DFT results

* cadmium nitride (space group P63/mmc): MACE-MPA-0 (machine-learned potential) K0 101 GPa
* BaI6Sr2 (space group R-3m): DFT (r2SCAN) (remark: doubtful: it includes the strain energy of another functional's geometry) formation energy from the elements -2.13 eV atom⁻¹
* Ti2Pt2GeSi (space group R3m): optB88-vdW (remark: doubtful: it includes the strain energy of another functional's geometry) formation energy from the elements -0.88 eV atom⁻¹
* CsScTe2 (space group P63/mmc): BEEF-vdW elastic stiffness constant C13 15.70 GPa, elastic stiffness constant C33 53.88 GPa, elastic stiffness constant C44 16.91 GPa, Poisson's ratio νH in the Hill approximation 0.251, longitudinal wave velocity of the polycrystalline aggregate 3.168 km/s, S-wave velocity of the polycrystalline material 1.828 km/s